First-principles data

r²SCAN, without spin-orbit coupling, over all directions gives Li3Cu2Al5S10 (I-42d) a CBM effective mass of 0.43 m_e.
r²SCAN+rVV10 gives K3Na(TeO3)2 (P-3) a CBM effective mass of 1.06 m_e.
r²SCAN+rVV10 predicts that gallium orthoarsenate (GaAsO4) (Pnma) has a CBM effective mass of 0.36 m_e.
r2SCAN predicts that Mg4B6O13 (I-43m) has a CBM effective mass of 0.63 m_e.
r²SCAN, without spin-orbit coupling, over all directions gives Mg2ZnO3 (I4/mmm) a CBM effective mass of 0.33 m_e.
r²SCAN, without spin-orbit coupling, over all directions gives magnesium orthosilicate (Mg2SiO4) (Fd-3m) a CBM effective mass of 0.41 m_e.
HSE06 with spin-orbit coupling where it matters, over all directions predicts that Ba2Ge3SiO10 (Pc) has a CBM effective mass of 0.55 m_e.
r²SCAN, without spin-orbit coupling, over all directions predicts that (C3AsN3BrF7)(C3AsN3F8)3 (P1) has a CBM effective mass of 42.45 m_e.
HSE06 with spin-orbit coupling where it matters, over all directions gives Mg3CdO4 (Cmmm) a CBM effective mass of 0.32 m_e.
r²SCAN, over all directions predicts that orpiment (arsenic(III) sulfide) has a CBM effective mass of 1.36 m_e.
r²SCAN+rVV10 gives BeTe (F-43m) a CBM effective mass of 0.37 m_e.
r2SCAN gives Pb2ZrO4 (P42/mbc) a CBM effective mass of 0.53 m_e.
HSE06 with spin-orbit coupling where it matters, over all directions predicts that Ga2Al5IrO12 (R3) has a CBM effective mass of 0.40 m_e.
r²SCAN+rVV10 predicts that Cs2Rb3Na2Ag8V5O20 (I-42m) has a CBM effective mass of 1.54 m_e.
r²SCAN, over all directions predicts that Ba2SrAs2S6 (Cc) has a CBM effective mass of 2.26 m_e.
r²SCAN, without spin-orbit coupling, over all directions gives silicon dicarbide (SiC2) (Pna2_1) a CBM effective mass of 0.64 m_e.
r²SCAN, without spin-orbit coupling, over all directions gives MgGa2SiN4 (I-42m) a CBM effective mass of 0.28 m_e.
r2SCAN gives Sr16Ti6IrNbO32 (P-1) a CBM effective mass of 1.21 m_e.
r²SCAN, without spin-orbit coupling, over all directions predicts that ZnAl2S4 (I-4) has a CBM effective mass of 0.46 m_e.
r²SCAN, without spin-orbit coupling, over all directions gives AlSi2C2N (Cmc2_1) a CBM effective mass of 0.41 m_e.
r²SCAN+rVV10 predicts that Cs3HI2 (Amm2) has a CBM effective mass of 0.66 m_e.
HSE06 with spin-orbit coupling where it matters, over all directions gives Lu4Sn3O12 (P-1) (carriers: electrons) a CBM effective mass of 0.39 m_e.
r²SCAN+rVV10, without spin-orbit coupling, over all directions gives MgBeTe2 (Pna2_1) a CBM effective mass of 0.44 m_e.
HSE06 with spin-orbit coupling where it matters, over all directions predicts that CaScAl3O7 (P2_1/c) has a CBM effective mass of 0.52 m_e.
r²SCAN, without spin-orbit coupling, over all directions predicts that Ge11Si5O32 (Cmmm) has a CBM effective mass of 0.35 m_e.
r²SCAN+rVV10 predicts that Cs3AuI2 (P-3m1) has a CBM effective mass of 0.53 m_e.
r²SCAN, without spin-orbit coupling, over all directions predicts that MgZnO2 (P4/nmm) has a CBM effective mass of 0.31 m_e.
r²SCAN+rVV10, without spin-orbit coupling, over all directions gives Cs2Ge2Se5 (P-43m) a CBM effective mass of 0.68 m_e.
HSE06 with spin-orbit coupling where it matters, over all directions gives tin(IV) sulfate (Sn(SO4)2) (P2_1/c) (carriers: electrons) a CBM effective mass of 0.45 m_e.
r2SCAN predicts that BaSm2O4 (Pnma) has a CBM effective mass of 0.70 m_e.
HSE06 with spin-orbit coupling where it matters, over all directions gives strontium dialuminate (SrAl4O7) (C2/c) (carriers: electrons) a CBM effective mass of 0.44 m_e.
r²SCAN+rVV10 predicts that BeGa2O4 (R-3) has a CBM effective mass of 0.39 m_e.